Formula; Space group; Case; Functional; Remark; Result
SrCa2MoN4 (strontium calcium molybdenum nitride); Pmn21, No. 31; -; PET-MAD-S 1.6 (machine-learned potential); -; lowest zone-center optical phonon frequency (negative if imaginary) 82.89 cm⁻¹
Nb-Ru-Cu compound Nb8Ru3Cu5; P4mm, No. 99; -; HSE06; -; mean atomic volume 15.3 A^3/atom
ordered In0.6Ga0.4N; I-4m2, No. 119; -; optPBE-vdW; -; mean atomic volume 14.4 A^3/atom
Ta3WO6 (tantalum tungsten oxide); R3, No. 146; -; PET-OMAD-S (machine-learned potential); without LO-TO splitting; maximum zone-center phonon frequency (no LO-TO splitting) 634 cm⁻¹
ZnGaF5 (zinc gallium fluoride); Immm, No. 71; +3% uniaxial strain along [100]; r2SCAN; -; calculated Eg 4.71 eV
AuAlSnSe4 (gold aluminum tin selenide); C2, No. 5; C2 order; r2SCAN; doubtful: it includes the strain energy of another functional's geometry; total energy with respect to the I-4-ordered phase 26.38 meV/atom
Nb2PdSe4 (niobium palladium selenide); C2/m, No. 12; on the lattice of Nb2PdTe4; r2SCAN; -; calculated Eg 0.00 eV
Co-Cu compound Co4Cu5; I4/mmm, No. 139; -; EAM (force field); -; lowest zone-center optical phonon frequency (negative if imaginary) 153.5 cm⁻¹
CoAlSi (cobalt aluminum silicide); Pnma, No. 62; -; r2SCAN; -; "density 4.754 g cm⁻³; average nearest-neighbor distance 2.311 angstrom; lattice parameter along the a axis 7.577 angstrom; unit-cell edge length b 3.850 angstrom; lattice parameter c 5.460 angstrom; ⟨dNN⟩ (Si site, 10-fold coordination) 2.559 angstrom"
C7H5Br2NO2; P-1; -3% uniaxial strain along [001]; MN12-SX; -; calculated Eg 3.74 eV
Fe5Ni6Ge; C2/m; -; r2SCAN; -; "density 8.599 g cm⁻³; average nearest-neighbor distance 2.472 angstrom; lattice parameter along the a axis 12.33 angstrom; unit-cell edge length b 5.096 angstrom; lattice parameter c 4.327 angstrom; β (conventional cell) 91.03 deg"
Ru2VO6 (ruthenium vanadium oxide); P42/mnm, No. 136; -; HSE06; -; calculated Eg 0.00 eV